Calculated properties

| formula | symmetry | system | theory | energy of formation [eV] |
|---|---|---|---|---|
| InGeS3 | P-31m | neutral V(Ge), in the germanium-rich limit | r²SCAN+rVV10 | 2.32 |
| Te3SeO8 | P-1 | neutral V(O), 2i site at (0.32, 0.36, 0.07), O-rich conditions | r²SCAN+rVV10 | 2.31 |
| La2CuSe4O12 | P21/c | neutral V(O), 4e site (0.06, 0.11, 0.83), under O-rich conditions | r2SCAN | 2.32 |
| PdGeS3 | C2/m | neutral V(S), 4i site at (0.32, 0, 0.35), S-rich conditions | r²SCAN+rVV10 | 1.81 |